Calculated properties

| crystal | space group | case | theory | remark | VBM depth below vacuum [eV] | experimental value |
|---|---|---|---|---|---|---|
| Pb2SSe | R-3m | (11-20) surface plane, thickness t = 8.5 Å | GGA-PBEsol | - | 4.7 | - |
| Al4GaP2Sb3 | R3m | (11-20) surface plane, thickness t = 4.2 Å | PBE+D3 | - | 5.2 | - |
| MgSiN2 | P3m1 | (11-20) surface, 9.3 Å film | PBEsol+D3 | - | 4.8 | - |
| ZnCd2MgS4 | Cm | (010) surface plane, thickness t = 4.0 Å | GGA-PBEsol | - | 6.3 | - |
| MoAsF | R3m | two-dimensional crystal, layer count 3 | DFT-LDA | doubtful | 6.0 | - |
| monoclinic Ga2O3 | - | (100) surface plane, thickness t = 6.1 Å | PBE+D4 | - | 7.1 | - |
| Sc3AlN4 | R-3m | (11-20) surface, 6.3 Å film | r2SCAN meta-GGA | - | 3.8 | - |
| Al5GaN6 | P31m | (10-10) surface plane, thickness t = 9.4 Å | HSE06@PBE | - | 6.8 | - |
| InCuSSe | R3m | (11-20) surface plane, thickness t = 4.0 Å | RPBE | - | 5.1 | - |
| ZnInAlO4 | R3m | (11-20) surface, 8.2 Å film | WC | - | 6.0 | - |
| GaSb | - | (110) surface plane, thickness t = 8.8 Å | r2SCAN+D4 | - | 4.7 | ionisation energy = 4.76 eV (single crystal, (110) face, photoelectric threshold) |
| InSbSeTe2 | R3m | two-dimensional crystal, 1L | r2SCAN+rVV10 | doubtful | 4.7 | - |
| AlIn2As3 | I-4m2 | (100) surface plane, thickness t = 4.3 Å | PBE0@PBE | - | 5.9 | - |
| 2H-SiC | P6_3mc | (10-10) surface plane, film thickness: 16.1 Å, termination: H | GGA-PBE | - | 4.9 | - |
| MgHgZnS3 | P3m1 | (11-20) surface, 6.0 Å film | GGA-PBE | - | 5.7 | - |
| SnGeS2 | P2_1/m | two-dimensional crystal, 1L | r2SCAN meta-GGA | - | 4.9 | - |
| B2NP | - | film with its surfaces parallel to the (11-20) planes, slab thickness of about 7 Å, indexed in the ordered cell, P atoms nearest the surface replaced with As | r2SCAN+D4 | - | 5.0 | - |
| high-temperature LaBO3 | - | (010) surface plane, thickness t = 10.3 Å | HSE06@PBE | - | 7.6 | - |
| hexagonal Gd2O3 | P-3m1 | (0001) surface plane, thickness t = 17.3 Å | DFT-LDA | - | 6.0 | - |
| Al2SeS | - | neutral Se vacancy in a sheet, 36-atom cell | revPBE+D3(BJ) | doubtful | 5.5 | - |
| 3R-MoSSe | R3m | two-dimensional crystal, layer count 2 | PBE+D3(BJ) | doubtful | 5.7 | - |
| Al4GeO8 | C2/m | (001) surface plane, thickness t = 22.8 Å | AM05 | - | 6.6 | - |
| GaSc2N3 | Immm | (010) surface plane, thickness t = 6.7 Å | r2SCAN meta-GGA | - | 4.2 | - |
| 4H-GaSe | - | two-dimensional crystal, layer count 3 | PBE+D3(BJ) | - | 5.3 | GaSe (phase not stated): ionisation energy = 5.4 eV |